Calculated properties

MgHfRh4Zn2 (P4/mmm) / HSE / D(E) averaged from about 0.2 eV below to about 0.2 eV above EF 0.278 states/eV per atom
Rh2CuAl (Fm-3m) / r²SCAN / D(E) averaged from about 0.2 eV below to about 0.2 eV above EF 0.892 states/eV per atom / average electron speed at the Fermi level 3.881 10⁵ m/s